DFT results

Q: What does G0W0@r²SCAN (with r²SCAN's spin-orbit coupling added) give for cubic KTaO3?
A: The theoretical direct bandgap E_g,dir (G0W0 with SOC) is 4.41 eV and the theoretical offset of the smallest direct gap above the band gap in G0W0 with SOC is 0.65 eV.

Q: What does G0W0@r²SCAN (with r²SCAN's spin-orbit coupling added) give for AlGeO3 [P6_3/mcm]?
A: The theoretical direct bandgap E_g,dir (G0W0 with SOC) is 6.33 eV and the theoretical offset of the smallest direct gap above the band gap in G0W0 with SOC is 0.00 eV.

Q: What does G0W0@r²SCAN (with r²SCAN's spin-orbit coupling added) give for ZrCl2 [P6_3/mmc]?
A: The theoretical direct bandgap E_g,dir (G0W0 with SOC) is 2.08 eV and the theoretical offset of the smallest direct gap above the band gap in G0W0 with SOC is 0.59 eV.

Q: What does G0W0@r²SCAN (with r²SCAN's spin-orbit coupling added) give for MgInSbTe [R3m]?
A: The theoretical direct bandgap E_g,dir (G0W0 with SOC) is 1.12 eV and the theoretical offset of the smallest direct gap above the band gap in G0W0 with SOC is 0.00 eV.

Q: What does G0W0@r²SCAN (with r²SCAN's spin-orbit coupling added) give for rhombohedral BiI3?
A: The theoretical direct bandgap E_g,dir (G0W0 with SOC) is 2.45 eV and the theoretical offset of the smallest direct gap above the band gap in G0W0 with SOC is 0.05 eV.

Task: estimate the G0W0@r²SCAN (with r²SCAN's spin-orbit coupling added) result for SrPb4SeS4 [I4/m].
Answer: theoretical direct bandgap E_g,dir (G0W0 with SOC) 1.38 eV and theoretical offset of the smallest direct gap above the band gap in G0W0 with SOC 0.02 eV

Task: estimate the G0W0@r²SCAN (with r²SCAN's spin-orbit coupling added) result for TlNbO3 [R3m].
Answer: theoretical direct bandgap E_g,dir (G0W0 with SOC) 2.77 eV and theoretical offset of the smallest direct gap above the band gap in G0W0 with SOC 0.15 eV

Q: What does G0W0@r²SCAN (with r²SCAN's spin-orbit coupling added) give for GeTeO5 [P-1]?
A: The theoretical direct bandgap E_g,dir (G0W0 with SOC) is 4.81 eV and the theoretical offset of the smallest direct gap above the band gap in G0W0 with SOC is 0.11 eV.

Q: What does G0W0@r²SCAN (with r²SCAN's spin-orbit coupling added) give for BaGe2Te5 [I-42d]?
A: The theoretical direct bandgap E_g,dir (G0W0 with SOC) is 1.46 eV and the theoretical offset of the smallest direct gap above the band gap in G0W0 with SOC is 0.04 eV.

Task: estimate the G0W0@r²SCAN (with r²SCAN's spin-orbit coupling added) result for PbRe2O8 [P-3].
Answer: theoretical direct bandgap E_g,dir (G0W0 with SOC) 6.05 eV and theoretical offset of the smallest direct gap above the band gap in G0W0 with SOC 0.11 eV

Q: What does G0W0@r²SCAN (with r²SCAN's spin-orbit coupling added) give for cubic double perovskite Sr2AlSbO6?
A: The theoretical direct bandgap E_g,dir (G0W0 with SOC) is 5.06 eV and the theoretical offset of the smallest direct gap above the band gap in G0W0 with SOC is 0.00 eV.

Q: What does G0W0@r²SCAN (with r²SCAN's spin-orbit coupling added) give for KZnGa3P4 [P3m1]?
A: The theoretical direct bandgap E_g,dir (G0W0 with SOC) is 2.01 eV and the theoretical offset of the smallest direct gap above the band gap in G0W0 with SOC is 0.20 eV.